Computed values

Within HSE06+SOC, electrons in ZrSnO4 [Cmmm] is found to have a Seebeck coefficient (1e+18 cm⁻³ doping, 900 K) of -520 uV/K, a Seebeck coefficient (1e+19 cm⁻³ doping, 900 K) of -324 uV/K and a Seebeck coefficient (1e+20 cm⁻³ doping, 900 K) of -146 uV/K.

Within r2SCAN+SOC, CB electrons in Ba2ZrSe2S2 [I4/mmm] (remark: The undoped crystal's own electrons and holes change the coefficient by 10 μV/K or more up to 10¹⁸ per cm³ at 600 K and up to 10¹⁹ at 900 K, and the second set's often at heavier doping and lower temperature too. Those values hang on the gap, and on giving electrons and holes the same relaxation time. r2SCAN usually makes a gap too narrow. HSE06 gives these bands a gap of 1.03 eV) is found to have a Seebeck coefficient (1e+18 cm⁻³ doping, 900 K) of -300 uV/K, a Seebeck coefficient (1e+19 cm⁻³ doping, 900 K) of -329 uV/K and a Seebeck coefficient (1e+20 cm⁻³ doping, 900 K) of -152 uV/K.

Within r2SCAN+SOC, hole transport in hexagonal Ge2Sb2Te5 [P-3m1] (remark: The undoped crystal's own electrons and holes change the coefficient by 10 μV/K or more up to 10¹⁹ per cm³ at 300 K, up to 10²⁰ at 600 K and up to 10²⁰ at 900 K, and the second set's often at heavier doping and lower temperature too. Those values, of which some even have their sign reversed, hang on the gap, and on giving electrons and holes the same relaxation time. r2SCAN usually makes a gap too narrow. HSE06 gives these bands a gap of 0.09 eV) is found to have a Seebeck coefficient (1e+18 cm⁻³ doping, 900 K) of -4 uV/K, a Seebeck coefficient (1e+19 cm⁻³ doping, 900 K) of 0 uV/K, a Seebeck coefficient (1e+20 cm⁻³ doping, 900 K) of 38 uV/K and a Seebeck coefficient (1e+21 cm⁻³ doping, 900 K) of 40 uV/K.

Within HSE06+SOC, CB electrons in orthorhombic SiSe2 is found to have a Seebeck coefficient (1e+18 cm⁻³ doping, 900 K) of -603 uV/K, a Seebeck coefficient (1e+19 cm⁻³ doping, 900 K) of -406 uV/K, a Seebeck coefficient (1e+20 cm⁻³ doping, 900 K) of -217 uV/K and a Seebeck coefficient (1e+21 cm⁻³ doping, 900 K) of -89 uV/K.

Within r2SCAN+SOC, holes in TiPtSi [Pnma] (remark: The undoped crystal's own electrons and holes change the coefficient by 10 μV/K or more up to 10²¹ per cm³ at 300 K, up to 10²¹ at 600 K and up to 10²¹ at 900 K, and the second set's often at heavier doping and lower temperature too. Those values hang on the overlap, and on giving electrons and holes the same relaxation time. HSE06 gives these bands no gap) is found to have a Seebeck coefficient (1e+18 cm⁻³ doping, 900 K) of 3 uV/K, a Seebeck coefficient (1e+19 cm⁻³ doping, 900 K) of 4 uV/K, a Seebeck coefficient (1e+20 cm⁻³ doping, 900 K) of 8 uV/K and a Seebeck coefficient (1e+21 cm⁻³ doping, 900 K) of 40 uV/K.

Within HSE06+SOC, hole transport in CaAgBiF6 [P42nm] (remark: The holes are so heavy that they may hop rather than move in bands, which the calculation assumes) is found to have a Seebeck coefficient (1e+18 cm⁻³ doping, 900 K) of 825 uV/K, a Seebeck coefficient (1e+19 cm⁻³ doping, 900 K) of 627 uV/K, a Seebeck coefficient (1e+20 cm⁻³ doping, 900 K) of 428 uV/K and a Seebeck coefficient (1e+21 cm⁻³ doping, 900 K) of 225 uV/K.

Hole transport in ordered Ba0.75Sr0.25O [Cmmm] was studied in r2SCAN+SOC, where its Seebeck coefficient (1e+18 cm⁻³ doping, 900 K) equals 790 uV/K, its Seebeck coefficient (1e+19 cm⁻³ doping, 900 K) equals 592 uV/K, its Seebeck coefficient (1e+20 cm⁻³ doping, 900 K) equals 396 uV/K and its Seebeck coefficient (1e+21 cm⁻³ doping, 900 K) equals 217 uV/K.

Within HSE06+SOC, CB electrons in TaO2F [Imma] is found to have a Seebeck coefficient (1e+18 cm⁻³ doping, 900 K) of -708 uV/K, a Seebeck coefficient (1e+19 cm⁻³ doping, 900 K) of -511 uV/K, a Seebeck coefficient (1e+20 cm⁻³ doping, 900 K) of -319 uV/K and a Seebeck coefficient (1e+21 cm⁻³ doping, 900 K) of -150 uV/K.

CB electrons in hexagonal Al4SiC4 was studied in r2SCAN+SOC, where its Seebeck coefficient (1e+18 cm⁻³ doping, 900 K) equals -610 uV/K, its Seebeck coefficient (1e+19 cm⁻³ doping, 900 K) equals -413 uV/K, its Seebeck coefficient (1e+20 cm⁻³ doping, 900 K) equals -223 uV/K and its Seebeck coefficient (1e+21 cm⁻³ doping, 900 K) equals -71 uV/K.

Holes in Ba2MgAsP [Cmc21] was studied in HSE06+SOC, where its Seebeck coefficient (1e+18 cm⁻³ doping, 900 K) equals 634 uV/K, its Seebeck coefficient (1e+19 cm⁻³ doping, 900 K) equals 438 uV/K, its Seebeck coefficient (1e+20 cm⁻³ doping, 900 K) equals 249 uV/K and its Seebeck coefficient (1e+21 cm⁻³ doping, 900 K) equals 99 uV/K.

Within r2SCAN+SOC, holes in Cd2Sn2Sb3P [C2] (remark: The undoped crystal's own electrons and holes change the coefficient by 10 μV/K or more up to 10¹⁸ per cm³ at 300 K, up to 10¹⁹ at 600 K and up to 10²⁰ at 900 K, and the second set's often at heavier doping and lower temperature too. Those values, of which some even have their sign reversed, hang on the gap, and on giving electrons and holes the same relaxation time. r2SCAN usually makes a gap too narrow. HSE06 gives these bands a gap of 0.26 eV) is found to have a Seebeck coefficient (1e+18 cm⁻³ doping, 900 K) of -63 uV/K, a Seebeck coefficient (1e+19 cm⁻³ doping, 900 K) of 69 uV/K, a Seebeck coefficient (1e+20 cm⁻³ doping, 900 K) of 198 uV/K and a Seebeck coefficient (1e+21 cm⁻³ doping, 900 K) of 89 uV/K.

Within r2SCAN+SOC, hole transport in Ga2SnSe4 [Cccm] is found to have a Seebeck coefficient (1e+18 cm⁻³ doping, 900 K) of 637 uV/K, a Seebeck coefficient (1e+19 cm⁻³ doping, 900 K) of 440 uV/K, a Seebeck coefficient (1e+20 cm⁻³ doping, 900 K) of 250 uV/K and a Seebeck coefficient (1e+21 cm⁻³ doping, 900 K) of 87 uV/K.

Hole transport in Pd2In2O7 [Fd-3m] was studied in r2SCAN+SOC, where its Seebeck coefficient (1e+18 cm⁻³ doping, 900 K) equals 854 uV/K, its Seebeck coefficient (1e+19 cm⁻³ doping, 900 K) equals 655 uV/K, its Seebeck coefficient (1e+20 cm⁻³ doping, 900 K) equals 458 uV/K and its Seebeck coefficient (1e+21 cm⁻³ doping, 900 K) equals 264 uV/K.

Within r2SCAN+SOC, CB electrons in CdPtF6 [R-3] is found to have a Seebeck coefficient (1e+18 cm⁻³ doping, 900 K) of -822 uV/K, a Seebeck coefficient (1e+19 cm⁻³ doping, 900 K) of -624 uV/K, a Seebeck coefficient (1e+20 cm⁻³ doping, 900 K) of -425 uV/K and a Seebeck coefficient (1e+21 cm⁻³ doping, 900 K) of -228 uV/K.

Within HSE06+SOC, holes in AgGaSeS [I212121] is found to have a Seebeck coefficient (1e+18 cm⁻³ doping, 900 K) of 748 uV/K, a Seebeck coefficient (1e+19 cm⁻³ doping, 900 K) of 550 uV/K, a Seebeck coefficient (1e+20 cm⁻³ doping, 900 K) of 356 uV/K and a Seebeck coefficient (1e+21 cm⁻³ doping, 900 K) of 176 uV/K.

Hole transport in ScAlCO [R-3m] was studied in HSE06+SOC, where its Seebeck coefficient (1e+18 cm⁻³ doping, 900 K) equals 616 uV/K, its Seebeck coefficient (1e+19 cm⁻³ doping, 900 K) equals 445 uV/K, its Seebeck coefficient (1e+20 cm⁻³ doping, 900 K) equals 247 uV/K and its Seebeck coefficient (1e+21 cm⁻³ doping, 900 K) equals 66 uV/K.

Within HSE06 hybrid DFT, electrons in β′-As2Te3 [P21/m] is found to have a Seebeck coefficient (1e+18 cm⁻³ doping, 900 K) of -201 uV/K, a Seebeck coefficient (1e+19 cm⁻³ doping, 900 K) of -390 uV/K, a Seebeck coefficient (1e+20 cm⁻³ doping, 900 K) of -249 uV/K and a Seebeck coefficient (1e+21 cm⁻³ doping, 900 K) of -98 uV/K.

CB electrons in beta-GeS2 was studied in r2SCAN+SOC, where its Seebeck coefficient (1e+18 cm⁻³ doping, 900 K) equals -654 uV/K, its Seebeck coefficient (1e+19 cm⁻³ doping, 900 K) equals -456 uV/K, its Seebeck coefficient (1e+20 cm⁻³ doping, 900 K) equals -259 uV/K and its Seebeck coefficient (1e+21 cm⁻³ doping, 900 K) equals -82 uV/K.

Within r2SCAN+SOC, CB electrons in Sr2MgSb2 [Cmc21] is found to have a Seebeck coefficient (1e+18 cm⁻³ doping, 900 K) of -527 uV/K, a Seebeck coefficient (1e+19 cm⁻³ doping, 900 K) of -338 uV/K and a Seebeck coefficient (1e+20 cm⁻³ doping, 900 K) of -161 uV/K.

Within HSE06+SOC, electrons in BaCuScS3 [Cmcm] is found to have a Seebeck coefficient (1e+18 cm⁻³ doping, 900 K) of -590 uV/K, a Seebeck coefficient (1e+19 cm⁻³ doping, 900 K) of -393 uV/K, a Seebeck coefficient (1e+20 cm⁻³ doping, 900 K) of -204 uV/K and a Seebeck coefficient (1e+21 cm⁻³ doping, 900 K) of -67 uV/K.

Within r2SCAN+SOC, electrons in TbMoO4Cl [C2/m] is found to have a Seebeck coefficient (1e+18 cm⁻³ doping, 900 K) of -687 uV/K, a Seebeck coefficient (1e+19 cm⁻³ doping, 900 K) of -489 uV/K, a Seebeck coefficient (1e+20 cm⁻³ doping, 900 K) of -293 uV/K and a Seebeck coefficient (1e+21 cm⁻³ doping, 900 K) of -119 uV/K.

Within HSE06+SOC, CB electrons in BaCu2SiS4 [I222] is found to have a Seebeck coefficient (1e+18 cm⁻³ doping, 900 K) of -549 uV/K, a Seebeck coefficient (1e+19 cm⁻³ doping, 900 K) of -353 uV/K, a Seebeck coefficient (1e+20 cm⁻³ doping, 900 K) of -178 uV/K and a Seebeck coefficient (1e+21 cm⁻³ doping, 900 K) of -76 uV/K.

Within r2SCAN+SOC, hole transport in ordered Hf0.5Ti0.5O2 [P-1] is found to have a Seebeck coefficient (1e+18 cm⁻³ doping, 900 K) of 858 uV/K, a Seebeck coefficient (1e+19 cm⁻³ doping, 900 K) of 660 uV/K, a Seebeck coefficient (1e+20 cm⁻³ doping, 900 K) of 462 uV/K and a Seebeck coefficient (1e+21 cm⁻³ doping, 900 K) of 270 uV/K.

Hole transport in ordered Cs0.5K0.5ClO4 [R-3m] was studied in HSE06+SOC (remark: The holes are so heavy that they may hop rather than move in bands, which the calculation assumes), where its Seebeck coefficient (1e+18 cm⁻³ doping, 900 K) equals 916 uV/K, its Seebeck coefficient (1e+19 cm⁻³ doping, 900 K) equals 718 uV/K, its Seebeck coefficient (1e+20 cm⁻³ doping, 900 K) equals 519 uV/K and its Seebeck coefficient (1e+21 cm⁻³ doping, 900 K) equals 320 uV/K.